## ordered Al0.5Ga0.5As0.5P0.5 in Pmm2, +1.2% biaxial strain in the (010) plane
r2SCAN results
longest distance from As to its first shell of neighbours: 2.461 Å
strain normal to the (010) plane: -0.619 %

## In2Al2NAs3 in Pm, +1.2% uniaxial strain along [100]
LDA results
longest distance from As to its first shell of neighbours: 2.641 Å
mean transverse strain: -0.410 %

## ordered GaP0.25As0.75 in Pc, +2% biaxial strain in the (010) plane
PBEsol results
longest distance from As to its first shell of neighbours: 2.495 Å
strain normal to the (010) plane: -0.991 %

## BaGa2As2 in P21/c, at 3 GPa
PBEsol results
longest distance from As to its first shell of neighbours: 2.554 Å
change in volume: -6.408 %

## Al3GaSb2As2 in Fmm2, -0.8% biaxial strain in the (001) plane
PBE results
longest distance from As to its first shell of neighbours: 2.537 Å
strain normal to the (001) plane: 0.725 %

## Mg2CdAsP in Pmm2
PBEsol results
longest distance from As to its first shell of neighbours: 2.787 Å

## In4Ga2P3As3 in Cm, -3% biaxial strain in the (001) plane
LDA results
longest distance from As to its first shell of neighbours: 2.588 Å
strain normal to the (001) plane: 2.224 %

## ordered NbAs0.5P0.5 in Imm2, +0.5% uniaxial strain along [100]
PBE results
longest distance from As to its first shell of neighbours: 2.631 Å
mean transverse strain: -0.156 %